Crystal, Symmetry, Case, Theory, Remark, Result
NbIr, "P2₁/m, #11", "(001) slab, 9.8 Å thin film", HSE06, doubtful: it includes the strain energy of another functional's geometry, E_surf 2.4 J/m^2
CaLa₃Se₄, "Cmmm, #65", "S_{Se} (next to 2 Ca and 4 La), on 1 of 16 sublattice sites", r2SCAN, -, ΔE_sub -0.3 eV
BaZn2Al, R3m, -, r2SCAN, -, a 4.362 Å; cell parameter along the c axis 18.38 Å
C14 Be₂W, -, "Ta_{W}, on 1 of 12 sublattice sites", revTPSS, -, DOS within ~0.4 eV of EF 0.264 states/eV per atom